Computed values

Compound, Case, Method, Harmonic vibrational wavenumber [cm⁻¹], "ω_harm (64-site cell, 1 k-point) [cm⁻¹]"
cadmium telluride (CdTe), "Te-site P adjacent to Te-site P, charge +2, C1 symmetry, local vibrational mode: the highest of 7 found about its light atoms, shared by the defect's P and P", r²SCAN, 425, 427